Computed values

Task: estimate the HSEsol result for a (112̄0)-oriented Au₃Cu surface (R3̄m) (film thickness 8.5 Å).
Answer: electronic density of states near the Fermi level (within about 0.2 eV) 0.244 states/eV per atom

Task: estimate the WC result for the (001) surface of VOF (P41212) (9.1 Å film).
Answer: electronic density of states near the Fermi level (within about 0.2 eV) 0.582 states/eV per atom, spin polarisation in the vicinity of the Fermi level 100 % and highest spin moment of any atom 1.900 μB